DFT results

According to PBEsol, Ti3Nb2Ru5(110) surface (P4/mmm, No. 123) (8.7-Å-thick slab) has a work function of 4.55 eV.

At the HSE06 level, a (101) slab of W2Mo (approx. thickness: 12 Å, orientation: {310} (parent cubic basis)) shows a work function of 4.07 eV.

According to HSE06, La4HfAs5(100) surface (I4, No. 79) (9.4-Å-thick slab) has a work function of 3.09 eV.

At the HSE12 level, LaAg2Sn2(100) surface (I4/mmm, No. 139) (6.8-Å-thick slab) shows a work function of 3.82 eV.

At the vdW-DF3-opt1 level, ScRuPtSn(100) surface (I-4m2, No. 119) (8.6-Å-thick slab) shows a work function of 4.17 eV.

At the HSE03 level, the (100) surface of Fe2Co2Al7 (C2/m) (8.9 Å film) shows a work function of 4.00 eV.

At the PBEsol level, HfPd2Cu(110) surface (P4/mmm, No. 123) (9.4-Å-thick slab) shows a work function of 4.42 eV.

According to HSE06, the (001) surface plane of potassium trifluoroargentate(II) (Pnma, No. 62) (12.0-Å-thick slab) (remark: doubtful: the cells may differ in a second way, such as a distortion that only some of them made, so their differences needn't come from the stated change) has a work function of 6.49 eV.

At the r2SCAN level, a (101) slab of Ta3B2 (~9 Å thick, outermost Ta replaced by V) shows a work function of 4.05 eV.

At the HSE06 level, the (101) surface of TaMoN (P4/nmm) (5.7 Å film) shows a work function of 4.57 eV.

According to MS-B86bl, RhPdAs(100) surface (P4/nmm, No. 129) (9.6-Å-thick slab) has a work function of 4.59 eV.

According to HSE06, La2Pd2Sn(100) surface (P4/mbm, No. 127) (11.7-Å-thick slab) has a work function of 2.54 eV.